Ge-doped InAs (F-43m, 5.6×10²⁰ cm⁻³, 3.12% of As sites substituted) (non-SOC calculation, ordered array of charge-neutral dopants, undoped r2SCAN+rVV10 cell parameters) was studied in HSE06 on r2SCAN geometries (remark: not checked against measurements), where its number of free holes per dopant atom equals 1 and its calculated E_g (undoped host) equals 0.385 eV.
Within LAK on r2SCAN geometries, an O atom (bonded to 2 In and 1 Ga; 3.44 Å from the defect) at interstitial H (charge -1; as a hydroxyl; nearest metals Zn at 2.4 Å, Zn at 2.4 Å, Zn at 2.6 Å, In at 2.9 Å and In at 3.0 Å) in amorphous In-Ga-Zn-O (In:Ga:Zn = 2:1:2) (remark: such values missed their lab check; a learned potential made the glass; it may ionize in a larger cell; metals trap two of the electrons, and in HSE06 such forms are almost never as stable as charge +1; includes a lasting rearrangement of the glass) is found to have a nuclear quadrupole coupling constant C_Q of ¹⁷O of 5.50 MHz.
Br in place of one Cu atom in the top plane of the Cu(111) surface (Br relaxes off the site) was studied in RPBE on rescaled rev-vdW-DF2 geometries (remark: the same calculation in rev-vdW-DF2 missed its lab check on pure metals), where its formation energy of substitutional Br on the Cu site relative to HBr(g) − 1/2 H2(g) and Cu(s) equals -0.48 eV and its energy of the impurity at this site relative to the same kind of site 4.1 Å deep (negative means more stable here) equals -3.15 eV.
Within ωB97M(2) with measured sublimation enthalpies, the reaction Ru(acac)3(g) + 24 H2O(g) → Ru(s) + 15 CO2(g) + 69/2 H2(g) (acac: acetylacetonate) (remark: the same calculation in ωB97M-V missed its lab check) is found to have a reaction enthalpy ΔH at T = 298 K of 10.04 eV.
The Cu-O pair (Cu on Al's site and interstitial O) in Al (Fm-3m) (108-site supercell, 4.43 Å apart, sharing 1 host neighbour, O beside 4 Al) was studied in PBEsol on rescaled r2SCAN geometries (remark: not checked against measurements; takes r2SCAN's k-mesh correction, which is too large for this functional; may not be converged with the k-mesh), where its pair binding energy (positive when binding is favorable) equals 0.030 eV.
Within r2SCAN, an O atom (bonded to 1 In, 1 Ga and 2 Zn; 2.86 Å from the defect) at interstitial H (charge -1; as H on metal; nearest metals Ga at 1.6 Å, Zn at 2.0 Å, Zn at 2.4 Å, Ga at 3.1 Å and Zn at 3.1 Å) in non-crystalline InGaZnO4 formed by cooling at 3 kelvin per picosecond (remark: not checked against measurements; a learned potential made the glass; usually not the lowest form at this charge; without the cell's charged background, about 0.2 eV higher per unit of positive charge; with the core hole its sign may differ) is found to have an O 1s XPS binding energy shift (initial-state approximation) referenced to the mean of all O sites in the defect-free film of 0.18 eV and a change in the atom's initial-state O 1s binding energy on introducing the defect of -0.08 eV.
the Mo/Si-terminated (100) surface of A15 Mo3Si with one Cl adatom per cell (cell cross-section parallel to the surface: 95 Å²) was studied in r2SCAN + Boltzmann transport (remark: this method missed its lab check on pure metals), where its surface diffuseness 1 − p (0 = fully specular) equals 0.330, its excess resistivity × film thickness per surface, thick-film limit, mean over current directions equals 6.59 μΩ cm nm, its per-surface coefficient of the 1/thickness term in thick-film resistivity along the less resistive of two perpendicular surface axes equals 6.55 μΩ cm nm, its resistivity increase times film thickness per surface in the thick-film limit, for current along the more resistive of two perpendicular surface axes equals 6.63 μΩ cm nm, its defect cross-section for diffuse scattering equals 21.3 Å² and its excess ρ·t over the clean surface for a normalized defect density of 1 nm⁻² equals 4.24 μΩ cm nm.
Within r2SCAN + T-matrix and Boltzmann transport, Zr replacing Al in alpha-alumina (R-3c) (defects of charge +1 at 1×10²⁰ cm⁻³, no scattering by free electrons or holes, mean over crystal directions) (remark: this method missed its lab check on dopants that give free carriers; the defect's scattering is probably a little low) is found to have a κ_L (300 K, boundary MFP 20 nm) of 11.0 W/(m·K), a κ_L (300 K, boundary MFP 100 nm) of 16.8 W/(m·K) and a κ_L (300 K, boundary MFP 1000 nm) of 23.8 W/(m·K).
Within HSE06 on r2SCAN geometries, the I_2 stacking fault on (0001) in gallium nitride (P63mc) (ε_∥ = −2% (biaxial, in-plane, tension positive)) is found to have an electron potential energy discontinuity at the fault, positive if higher on the cation-face side of -0.142 eV.
Within r2SCAN+rVV10, siloxane-bridged α-quartz SiO2(0001) with 3.5 HBr/nm² adsorbed on the bare surface (A = 1.44 nm² per surface cell) (remark: a rebuilt layer, which a real surface needn't reach; from a provisional projection) is found to have a mean ICOHP of the intact O–Si back bonds before modification, for surface O bonded to 1 H of the added atoms of -9.07 eV and a mean ICOHP per intact O–Si back bond in the modified surface, surface O carrying 1 added H of -9.18 eV.
Within HISS, a complex of a N vacancy and a Si vacancy in β-silicon nitride (3-coordinate N site, mean N–Si bond length 1.73 Å, spin-only moments 0 μB (charge -1) and 1 μB (charge -2), charge -1 in a higher-lying local minimum) (remark: one charge is never the lowest (negative U); such barriers missed their lab check, and real ones can be far lower) is found to have an activation barrier for capture of a hole at charge -2, Marcus model of 0.37 eV.
Within optB88-vdW on rev-vdW-DF2 geometries, an ordered monolayer of the alkene C14H12 (Si-H* + R-CH=CH2 → Si-CH2CH2R*, R = biphenyl-4-yl) on Si(111) with a full monolayer of atomic H in atop positions (remark: not checked against measurements; a small difference, which magnifies errors) is found to have a reaction energy ΔE_r per molecule inserted into the monolayer (from 3.13 to 3.91 molecules/nm², negative if downhill) of -3.0 eV and a reaction energy ΔE_r per molecule inserted into the monolayer (from 3.91 to 5.21 molecules/nm², negative if downhill) of -0.9 eV.
free-standing rs-AlN(110) (bulk space group Fm-3m, thickness of 16 cation layers) (clean surface) was studied in r2SCAN+rVV10 (remark: the same calculation in HSE06 missed its lab check; the k-mesh can miss a band edge), where its ionisation energy I from bulk E_v (mean of top and bottom faces) equals 5.56 eV.
Within r2SCAN with a full core hole, an O atom (of a hydroxyl; neighbours In at 2.18 Å (which has 5 O), In at 2.28 Å (6 O), In at 2.38 Å (5 O); H at 0.977 Å; 0.98 Å from the defect) at interstitial H (charge +1; as a hydroxyl; nearest metals In at 2.6 Å, Ga at 2.6 Å, In at 2.7 Å, Ga at 2.8 Å and In at 2.8 Å) in amorphous In-Ga-Zn-O (In:Ga:Zn = 2:1:1) (remark: such values missed their lab check; a learned potential made the glass) is found to have a chemical shift of the O K absorption edge onset vs. the same atom with the defect absent of 2.37 eV and a ΔE_centroid (O K-edge XAS, relative to the same atom without the defect) of 1.03 eV.
Within r2SCAN, an O atom (neighbours Zn at 2.07 Å (which has 4 O), In at 2.15 Å (5 O), In at 2.20 Å (5 O), In at 2.25 Å (5 O); 3.34 Å from the defect) at an O vacancy (charge +2; the missing O was bonded to 3 In and 1 Zn; nearest metals Zn at 1.9 Å, In at 1.9 Å, In at 2.6 Å, In at 2.9 Å and In at 3.0 Å) in amorphous In-Ga-Zn-O (In:Ga:Zn = 3:1:2) (remark: such values missed their lab check; a learned potential made the glass) is found to have a nuclear quadrupole coupling constant C_Q of ¹⁷O of 2.26 MHz and a quadrupole asymmetry parameter η of 0.30.
The reaction O-H* + HfCl4 → O-HfCl3* + HCl at a full inhibitor layer of iodoethane (bound by EtI → C2H5* + I*; 1.7 per nm²) on a-HfO2 (6.7 OH/nm²) (1.19 nm² surface unit cell, gas-phase pressure of 10 Pa) was studied in transition-state theory on optB88-vdW//r2SCAN+rVV10 (remark: not checked against measurements; one patch of a glass that a learned potential made; with estimated vibrations), where its lg(r_net / s⁻¹) per site, competing pathways excluded, T = 150 °C equals 0.5, its lg(r_net / s⁻¹) per site, competing pathways excluded, T = 250 °C equals 2.9 and its lg(r_net / s⁻¹) per site, competing pathways excluded, T = 350 °C equals 3.5.